formula & space group & case & theory & remark & result & measured \\
\hline
orthorhombic Y$_{2}$OSe$_{2}$ & Pnma & - & DFT (PBEsol) & - & directional harmonic mean hole mass ⟨1/m$_{h}$*⟩⁻¹ 0.643 m_e & - \\
BiNbO4 & Cmmm & - & DFT (PBEsol) & - & directional harmonic mean hole mass ⟨1/m$_{h}$*⟩⁻¹ 0.355 m_e; Voigt–Reuss–Hill shear modulus 61.13 GPa; VRH-averaged elastic modulus E 163.1 GPa; polycrystalline Poisson's ratio ν (Hill average) 0.334; longitudinal sound speed in the polycrystalline material 5.830 km/s & - \\
trigonal YGa$_{2}$Al$_{3}$N$_{6}$ (yttrium gallium aluminum nitride) & P3m1 & - & GLLB-SC & - & directional harmonic mean hole mass ⟨1/m$_{h}$*⟩⁻¹ 1.266 m_e & - \\
trigonal ordered Cd$_{0.375}$Zn$_{0.625}$S & P3m1 & - & DFT (r2SCAN) & - & directional harmonic mean hole mass ⟨1/m$_{h}$*⟩⁻¹ 0.638 m_e & - \\
orthorhombic KBiHf$_{2}$O$_{6}$ (potassium bismuth hafnium oxide) & Pmm2 & ε_[010] = -3%, uniaxial & DFT (PBE) & doubtful & directional harmonic mean hole mass ⟨1/m$_{h}$*⟩⁻¹ 1.761 m_e & - \\
W2CrMoO12 & Imm2 & - & DFT (PBEsol) & doubtful & directional harmonic mean hole mass ⟨1/m$_{h}$*⟩⁻¹ 0.683 m_e & - \\
rhombohedral YSc$_{2}$Al$_{2}$N$_{5}$ (yttrium scandium aluminum nitride) & R3m & - & DFT (PBE) & doubtful: the gap is so narrow that the bands may be inverted & directional harmonic mean hole mass ⟨1/m$_{h}$*⟩⁻¹ 0.414 m_e & - \\
ilmenite-type MnGeO3 & R-3 & - & DFT (LDA) & doubtful & directional harmonic mean hole mass ⟨1/m$_{h}$*⟩⁻¹ 2.335 m_e & - \\
zinc-blende cuprous bromide & - & - & DFT (PBEsol) & - & directional harmonic mean hole mass ⟨1/m$_{h}$*⟩⁻¹ 0.369 m_e & hole mass 1.4 m_e (weighted average) \\
cubic ZrO2 & Fm-3m & - & DFT (r2SCAN) & - & directional harmonic mean hole mass ⟨1/m$_{h}$*⟩⁻¹ 0.706 m_e & - \\
K2PdCl4 & P4/mmm & - & DFT (r2SCAN) & doubtful & directional harmonic mean hole mass ⟨1/m$_{h}$*⟩⁻¹ 2.688 m_e & - \\
tetragonal Mg$_{4}$AlNbO$_{8}$ (magnesium aluminum niobium oxide) & I$\bar{4}$ & sheared by +2.25% between the [001] and [100] axes & DFT (PBE) & doubtful & directional harmonic mean hole mass ⟨1/m$_{h}$*⟩⁻¹ 2.977 m_e & - \\